{"compound": "orthorhombic Ba2ZrS4", "space_group": "Pnma", "method": "r²SCAN+rVV10", "Zr–S nearest-neighbor distance [Å]": 2.37, "Ba–S nearest-neighbor distance [Å]": 3.07}
{"compound": "Ca2(O2)F5", "space_group": "Cmmm", "method": "r2SCAN meta-GGA", "distance between nearest oxygen atoms [Å]": 1.15, "Ca–F nearest-neighbor distance [Å]": 2.16}
{"compound": "monoclinic Sc4NBrCl4", "space_group": "C2/m", "method": "r2SCAN meta-GGA", "Sc–N nearest-neighbor distance [Å]": 2.14, "Sc–Cl nearest-neighbor distance [Å]": 2.54, "Sc–Br nearest-neighbor distance [Å]": 2.87}
{"compound": "monoclinic Ca2Ag2Al3", "space_group": "C2/m", "method": "r2SCAN meta-GGA", "Ag–Al nearest-neighbor distance [Å]": 2.70, "distance between nearest aluminum atoms [Å]": 2.73, "Ca–Ag nearest-neighbor distance [Å]": 3.01}
{"compound": "NaOsCl6", "space_group": "R-3", "method": "r²SCAN+rVV10", "Os–Cl nearest-neighbor distance [Å]": 2.31, "Na–Cl nearest-neighbor distance [Å]": 2.80}
{"compound": "orthorhombic Sr6Ir2In", "space_group": "Immm", "method": "r2SCAN meta-GGA", "distance between nearest iridium atoms [Å]": 2.51, "Sr–Ir nearest-neighbor distance [Å]": 3.09, "Sr–In nearest-neighbor distance [Å]": 3.41}
{"compound": "monoclinic SrNiReO6", "space_group": "C2", "method": "r²SCAN+U", "Re–O nearest-neighbor distance [Å]": 1.81, "Ni–O nearest-neighbor distance [Å]": 1.85, "Sr–O nearest-neighbor distance [Å]": 2.50}
{"compound": "orthorhombic PuHfO3", "space_group": "Pnma", "method": "r²SCAN+U", "Hf–O nearest-neighbor distance [Å]": 2.09, "Pu–O nearest-neighbor distance [Å]": 2.50}
{"compound": "orthorhombic NiAuF", "space_group": "Cmc21", "method": "r2SCAN meta-GGA", "Ni–F nearest-neighbor distance [Å]": 2.02, "Ni–Au nearest-neighbor distance [Å]": 2.63}
{"compound": "monoclinic Na3ScCr2Te6", "space_group": "C2/m", "method": "r²SCAN+rVV10", "Cr–Te nearest-neighbor distance [Å]": 2.78, "Sc–Te nearest-neighbor distance [Å]": 2.92, "Na–Te nearest-neighbor distance [Å]": 3.11}
{"compound": "tetragonal TiNb2Au", "space_group": "P4mm", "method": "r2SCAN meta-GGA", "distance between nearest niobium atoms [Å]": 2.78, "Ti–Nb nearest-neighbor distance [Å]": 2.81, "Ti–Au nearest-neighbor distance [Å]": 2.83}
{"compound": "monoclinic CuMnCl5", "space_group": "C2/c", "method": "r²SCAN+U+rVV10", "Cu–Cl nearest-neighbor distance [Å]": 2.24, "Mn–Cl nearest-neighbor distance [Å]": 2.30}
{"compound": "triclinic C17H17N3", "space_group": "P-1", "method": "r²SCAN+rVV10", "C–H nearest-neighbor distance [Å]": 1.08, "distance between nearest nitrogen atoms [Å]": 1.31, "C–N nearest-neighbor distance [Å]": 1.35, "distance between nearest carbon atoms [Å]": 1.38}
{"compound": "rhombohedral PtAgBi6", "space_group": "R-3", "method": "r²SCAN+rVV10", "Pt–Bi nearest-neighbor distance [Å]": 2.77, "Ag–Bi nearest-neighbor distance [Å]": 2.92}
{"compound": "Rb8CmO6", "space_group": "P-1", "method": "r²SCAN+rVV10", "Cm–O nearest-neighbor distance [Å]": 2.15, "Rb–O nearest-neighbor distance [Å]": 2.56}
{"compound": "orthorhombic Tl2ScCl5", "space_group": "Cmcm", "method": "r²SCAN+rVV10", "Sc–Cl nearest-neighbor distance [Å]": 2.42, "Tl–Cl nearest-neighbor distance [Å]": 2.99}
{"compound": "rhombohedral K2Zn3RuF12", "space_group": "R-3m", "method": "r2SCAN meta-GGA", "Ru–F nearest-neighbor distance [Å]": 1.92, "Zn–F nearest-neighbor distance [Å]": 1.97, "K–F nearest-neighbor distance [Å]": 2.80}
{"compound": "Y2Cu3Ga4Al", "space_group": "P-4m2", "method": "r2SCAN meta-GGA", "Cu–Ga nearest-neighbor distance [Å]": 2.35, "Ga–Al nearest-neighbor distance [Å]": 2.53, "Y–Ga nearest-neighbor distance [Å]": 3.09}
{"compound": "HfZrTiNi4As4", "space_group": "Pm", "method": "r2SCAN meta-GGA", "Ni–As nearest-neighbor distance [Å]": 2.35, "Hf–As nearest-neighbor distance [Å]": 2.58, "Ti–As nearest-neighbor distance [Å]": 2.66, "Zr–As nearest-neighbor distance [Å]": 2.70}
{"compound": "Y3RhPt2Al2Sn", "space_group": "Amm2", "method": "r2SCAN meta-GGA", "Rh–Al nearest-neighbor distance [Å]": 2.58, "Rh–Sn nearest-neighbor distance [Å]": 2.76, "Pt–Al nearest-neighbor distance [Å]": 2.79, "Y–Rh nearest-neighbor distance [Å]": 2.87, "Y–Pt nearest-neighbor distance [Å]": 2.88}
{"compound": "V5W4Pd", "space_group": "P4/mmm", "method": "r2SCAN meta-GGA", "V–W nearest-neighbor distance [Å]": 2.61, "V–Pd nearest-neighbor distance [Å]": 2.70}
{"compound": "La5Zn4Al", "space_group": "P4/mmm", "method": "r2SCAN meta-GGA", "La–Zn nearest-neighbor distance [Å]": 3.24, "La–Al nearest-neighbor distance [Å]": 3.30}
{"compound": "RbPbMn2I8", "space_group": "P-3", "method": "r²SCAN+U+rVV10", "Mn–I nearest-neighbor distance [Å]": 2.66, "Pb–I nearest-neighbor distance [Å]": 3.14, "Rb–I nearest-neighbor distance [Å]": 4.15}
{"compound": "MgIn2Bi", "space_group": "P4/mmm", "method": "r²SCAN+rVV10", "distance between nearest indium atoms [Å]": 3.12, "Mg–Bi nearest-neighbor distance [Å]": 3.12}